Q: What does r2SCAN meta-GGA give for MnCo (R-3m, No. 166)?
A: The shear modulus is 63 GPa and the modulus of elasticity in tension is 163 GPa.

Task: estimate the r2SCAN meta-GGA result for MgNiGa4 (Cmcm).
Answer: crystallographic density D$_{x}$ 6.24 g cm⁻³, ΔE vs. competing phases 41 meV/atom, cohesive energy E$_{c}$ 3.16 eV/atom and density of states at the Fermi level 0.30 per eV per atom

Task: estimate the r2SCAN's bands with HSE06's correction to the gap (with spin-orbit coupling) result for RbSn (I4$_{1}$/acd, No. 142) (temperature: 600, doping: 19).
Answer: calculated band gap with SOC (negative for band overlap) 1.23 eV

Q: What does Ziman's formula (on r2SCAN's electron-phonon coupling, with PBEsol's spin-orbit correction) give for Hf$_{5}$BSb$_{3}$ (P6$_{3}$/mcm, No. 193)?
A: The temperature coefficient of the phonon-limited resistivity at 300 K (r2SCAN, with any spin-orbit correction) is 0.364 % per K.

Task: estimate the r2SCAN meta-GGA result for Hf$_{3}$ZnN (Cmcm, No. 63).
Answer: crystallographic density D$_{x}$ 12.56 g cm⁻³, ΔE vs. competing phases -50 meV/atom, cohesive energy E$_{c}$ 6.10 eV/atom and density of states at the Fermi level 0.61 per eV per atom

Task: estimate the r2SCAN+rVV10 result for In$_{4}$AsP$_{3}$ (Amm2, No. 38).
Answer: crystallographic density D$_{x}$ 4.98 g cm⁻³, ΔE vs. competing phases 4 meV/atom and cohesive energy E$_{c}$ 3.39 eV/atom

Q: What does r2SCAN meta-GGA give for the BaRh$_{2}$Ga$_{3}$(120) surface (Cmcm, No. 63)?
A: The surface energy per unit area is 1.05 J m⁻².

Q: What does PBEsol, from the optical spectrum give for La2Te (I4/mmm) (wavelength: 633, thickness: 10)?
A: The free-carrier plasma energy is 3.50 eV.